| Compound | Space group | System | Functional | Calculated widest gap near the Fermi level [eV] | Calculated gap between filled and empty levels [eV] | Net spin moment of the cell [μB] | Largest spin moment on one atom [μB] |
|---|---|---|---|---|---|---|---|
| CsNa2H2F | Immm | neutral F vacancy, 30-atom cell | DFT-HSE06 | 1.961 | 0.948 | 1 | 0.025 |